Calculated properties

With r2SCAN-L, we obtain for Br substituting for S (site 1 of 3) in LiBa2AlS4 [P2_1/m, No. 11] (1 in 16) (remark: doubtful: it includes the strain energy of another functional's geometry) an energy of substitution of 1.4 eV.
With r²SCAN, we obtain for S substituting for P in Ga6N3P2As [C222] (1 in 4) an energy of substitution of 0.3 eV.
With r2SCAN+D3(BJ)-ATM, we obtain for Br substituting for I in γ-Ag3SI (1 in 9) an energy of substitution of -0.3 eV.
With PBEsol, we obtain for Pt substituting for Ir in VIr3 [Pm-3m] (1 in 24) an energy of substitution of 0.1 eV.
Calculations on Ga substituting for Zn in W2Ir3Zn [P4/mmm, No. 123] (1 in 4) with PBEsol yield an energy of substitution of -0.5 eV.
With PET-OMat-S (machine-learned potential), we obtain for Ru substituting for Co in TaCo2Al [Fm-3m, No. 225] (1 in 16) an energy of substitution of -0.2 eV.
Calculations on Cl substituting for O (next to 1 Ni and 2 W) in NiWO4 [P2/c] (1 in 16) with PBEsol (remark: not the ground state) yield an energy of substitution of 2.5 eV.
Calculations on Zn substituting for Fe in Fe2PtPdSi2 [P4mm, No. 99] (1 in 8) with PET-OMat-S (machine-learned potential) yield an energy of substitution of 0.7 eV.
Calculations on In substituting for Ti in D022 TiAl3 [I4/mmm, No. 139] (1 in 16) with optB86b-vdW (remark: doubtful: it includes the strain energy of another functional's geometry) yield an energy of substitution of 2.9 eV.
Calculations on N substituting for O (next to 2 Sn and 2 Zn) in Zn4HfSnO8 [P2/m, No. 10] (1 in 16) with HSE06 yield an energy of substitution of 4.9 eV.
Calculations on O substituting for N (next to 6 Nb) in HfTa2Nb3N6 [P-6m2] (1 in 24) with BEEF-vdW (remark: doubtful: it includes the strain energy of another functional's geometry) yield an energy of substitution of -0.9 eV.
With r²SCAN, we obtain for Na substituting for In in InNbO4 [P2/c] (1 in 4) (remark: doubtful) an energy of substitution of 4.6 eV.
With MACE-MPA-0 (machine-learned potential), we obtain for Co substituting for Pd in PdZn7 [Fm-3m, No. 225] (1 in 4) an energy of substitution of 1.2 eV.
With PBEsol, we obtain for Ta substituting for Zr (site 2 of 3) in Hf5Zr3C8 [P3m1, No. 156] (1 in 9) an energy of substitution of 0.4 eV.
Calculations on Al substituting for Zn (site 2 of 2) in PtCu3Zn4 [Pmma, No. 51] (1 in 16) with MS-PBEl (remark: doubtful: it includes the strain energy of another functional's geometry) yield an energy of substitution of -0.6 eV.
With PBEsol, we obtain for Tl substituting for Ga in LaPdGaAl [R3m, No. 160] (1 in 8) an energy of substitution of 0.9 eV.
Calculations on Si substituting for As in AlB2PAs2 [Imm2, No. 44] (1 in 18) with HSE06 yield an energy of substitution of 1.4 eV.
With SevenNet-l3i5 (machine-learned potential), we obtain for Cu substituting for Ga in Y2GaSi2 [P4/mbm, No. 127] (1 in 6) an energy of substitution of 0.2 eV.
With r²SCAN, we obtain for Si substituting for Al (7-fold site) in SrCu2Al3 [Cmcm] (1 in 12) an energy of substitution of 0.2 eV.
Calculations on Co substituting for Cr in Cr2Hf2C3 [P-1, No. 2] (1 in 10) with r²SCAN (remark: doubtful: it includes the strain energy of another functional's geometry) yield an energy of substitution of 0.6 eV.
With HSE06, we obtain for Pt substituting for Zr in ZrO2 [Pca2_1, No. 29] (1 in 16) an energy of substitution of 10.0 eV.
With r²SCAN, we obtain for Cr substituting for Ti (3-fold site) in TiO [P-62m, No. 189] (1 in 18) an energy of substitution of 2.7 eV.
With r²SCAN, we obtain for Ti substituting for Nb (next to 3 C) in Nb4Al2CN [P-3m1, No. 164] (1 in 16) an energy of substitution of -0.6 eV.
Calculations on Mg substituting for Ca in Ca2Rh3Pt [R-3m] (1 in 8) with rev-vdW-DF2 (remark: doubtful: it includes the strain energy of another functional's geometry) yield an energy of substitution of 0.8 eV.
Calculations on Ta substituting for Hf (6-fold site) in Hf3Ge2 [P4/mbm, No. 127] (1 in 18) with PBEsol yield an energy of substitution of 0.7 eV.
Calculations on As substituting for Te (next to 1 Hg and 3 Zn) in HgZnSTe [P2, No. 3] (1 in 6) with MACE-MPA-0+D3(BJ) (machine-learned potential) yield an energy of substitution of 0.8 eV.
Calculations on Sr substituting for Ca (site 3 of 3) in CaGeO3 wollastonite (1 in 6) with r²SCAN yield an energy of substitution of 0.2 eV.
With r2SCAN+SOC, we obtain for Mo substituting for Zr (site 1 of 4) in Zr5Ti3N8 [Cmm2, No. 35] (1 in 10) (remark: doubtful: it includes the strain energy of another functional's geometry) an energy of substitution of 3.0 eV.
With PET-MAD-S 1.6 (machine-learned potential), we obtain for Bi substituting for Se (site 2 of 2) in InAlSe2 [Cc, No. 9] (1 in 16) an energy of substitution of 2.4 eV.
With LDA, we obtain for Cd substituting for Sb (9-fold site) in BaPd6Sb4 [P-6m2, No. 187] (1 in 12) (remark: doubtful: it includes the strain energy of another functional's geometry) an energy of substitution of 0.7 eV.
Calculations on Na substituting for Y in fergusonite-type YVO4 (1 in 4) with r²SCAN yield an energy of substitution of 10.1 eV.
Calculations on Cu substituting for Zn in BaZnSn2 [C2/c, No. 15] (1 in 8) with HSE06 yield an energy of substitution of 0.0 eV.